| crystal | symmetry | method | density-of-states mass of conduction electrons [mₑ] | CB effective density of states at room temperature [cm⁻³] | energy separation between the two lowest conduction bands [eV] | hole eff. mass [mₑ] | density of states effective mass of holes [mₑ] | N_v at room temperature [cm⁻³] |
|---|---|---|---|---|---|---|---|---|
| C13H12Br2N2Zn | P-1 | r2SCAN+rVV10 | 8.8 | 6.5e+20 | 0.01 | 2.3 | 3.0 | 1.3e+20 |